DFT results

DFT (PBEsol) run on triclinic Ba₂Cd₂SeS₃O₁₆ [#1] finished: BaCdS₂O₈–BaCdSe₂O₈ mixing energy (R3̄ endmembers as reference) = 2.010 meV/atom
DFT (PBEsol) run on triclinic BaCdSeSO₈ [#1] finished: BaCdS₂O₈–BaCdSe₂O₈ mixing energy (R3̄ endmembers as reference) = 3.019 meV/atom